Calculated properties

Within r²SCAN+rVV10, Ga<sub>4</sub>GeSb<sub>2</sub>Se (space group I-42m) is found to have an ab-plane hole mass of 0.32 m₀ and a m<sub>h</sub>* along c of 0.39 m₀. Within r²SCAN+rVV10, C<sub>9</sub>H<sub>9</sub>NNaO<sub>7</sub>PS (space group P-1) is found to have a hole effective mass at 2° from the a axis of 0.98 m₀ and a m<sub>h</sub>* at 11° from [011] of 10 m₀. Al2VBr8 (space group C2/m) was studied in r²SCAN+U+rVV10, where its b-axis hole effective mass equals 26 m₀. Within r²SCAN+rVV10, K2AcPuSe4 (space group P2/m) is found to have a b-axis hole effective mass of 1.1 m₀, a hole eff. mass (a direction) of 3.3 m₀ and an effective mass of holes along c* of 17 m₀. Within r²SCAN, AuMnS<sub>2</sub>Tl (space group Cmme) is found to have a hole eff. mass (a direction) of 0.51 m₀, a m<sub>h</sub>* along c of 1.1 m₀ and a b-axis hole effective mass of 2.3 m₀. Within r²SCAN+U+rVV10, 6H-rubidium manganese trichloride is found to have an ab-plane hole mass of 4.3 m₀ and a m<sub>h</sub>* along c of 32 m₀. Within r²SCAN+rVV10, CH<sub>3</sub>NdO<sub>7</sub>S (space group P4<sub>3</sub>) is found to have an ab-plane hole mass of 6.0 m₀ and a m<sub>h</sub>* along c of 2.5 m₀. Within r²SCAN, yttrium zirconate (space group C2/m) is found to have a m<sub>h</sub>* at 11° from [10−1] of 1.6 m₀, a b-axis hole effective mass of 2.8 m₀ and a m<sub>h</sub>* at 2° from [101] of 4.9 m₀. rubidium manganate (space group Pnma) was studied in r²SCAN+U, where its b-axis hole effective mass equals 3.0 m₀, its hole eff. mass (a direction) equals 12 m₀ and its m<sub>h</sub>* along c equals 13 m₀. F<sub>4</sub>Sr (space group C2/m) was studied in r²SCAN, where its m<sub>h</sub>* at 7° from [10−1] equals 0.70 m₀, its b-axis hole effective mass equals 13 m₀ and its m<sub>h</sub>* at 10° from [101] equals 32 m₀. HLiMnO<sub>7</sub>P<sub>2</sub> (space group P-1) was studied in r²SCAN+U, where its m<sub>h</sub> at 2° to [001] equals 23 m₀. Within r²SCAN+rVV10, CsHgNbCl6 (space group P312) is found to have an ab-plane hole mass of 11 m₀ and a m<sub>h</sub>* along c of 29 m₀.